Simulation summary

formula	symmetry	theory	remark	result
TiFe4P12	No. 204	r²SCAN	-	magnetic moment 0.01 μB per atom
TlLuF6	No. 174	r²SCAN	-	formation energy -3.19 eV per atom
Na2FePo2	No. 72	r²SCAN+rVV10	-	magnetic moment 0.00 μB per atom
SrPbI	No. 129	r²SCAN	-	density 6.44 g/cm³; cohesive energy 3.13 eV/atom; states at Fermi level 0.37 per eV per atom
LaPt4Cd	No. 216	r²SCAN	-	volume 18.8 Å³ per atom
PbPdF4	No. 131	r²SCAN	-	magnetic moment 0.00 μB per atom
V5S4	I4/m	PBE	-	shear modulus 82.2 GPa; Young's modulus 205 GPa
AgGaSi2P4	No. 82	HSEsol	-	volume 19.1 Å³ per atom
Ag2CuNbSe4	No. 23	vdW-DF-cx	-	density 6.32 g/cm³; energy above competing phases 52 meV/atom
RbKSrBr4	No. 74	r²SCAN	-	density 2.85 g/cm³; energy above competing phases 48 meV/atom; cohesive energy 3.39 eV/atom
Li2SrMgF6	No. 148	HSE06	-	formation energy -3.52 eV per atom
Rb2SbCl6	No. 225	r²SCAN+rVV10	-	volume 28.2 Å³ per atom
CdPbPo2	R-3m	r²SCAN+rVV10	-	magnetic moment 0.00 μB per atom
NaBH4	No. 137	HSE06	-	volume 9.2 Å³ per atom
Sc2Pt	No. 140	PBE	-	density 7.56 g/cm³; cohesive energy 5.46 eV/atom; states at Fermi level 1.69 per eV per atom
Al2TeS2	No. 9	HSEsol	-	computed band gap 2.31 eV
ordered Zr3Cd0.5Zn0.5	No. 123	PBEsol	-	density 7.16 g/cm³; states at Fermi level 1.06 per eV per atom
K2MnCl4	No. 64	r²SCAN+U+rVV10	-	formation energy -2.00 eV per atom
Bi2RhTe3Cl3	No. 157	r²SCAN+rVV10	-	formation energy -0.66 eV per atom
Ba2AlS3Cl	P21/m	PBE	-	magnetic moment 0.00 μB per atom
LiNdS2	I41/amd	HSE06	4f levels left out	computed least direct gap 2.73 eV
cubic quadruple perovskite BiMn7O12	-	r²SCAN	-	largest atomic moment 3.40 μB; magnetisation 1.58 T; size of the spin polarisation at Fermi level 100 %; lead of parallel spins over the best other order 6 meV per magnetic atom
LiEuSb	Pnma	r²SCAN	-	shear modulus 30.5 GPa; Young's modulus 72 GPa
KBH4	No. 223	r²SCAN	-	computed least direct gap 6.18 eV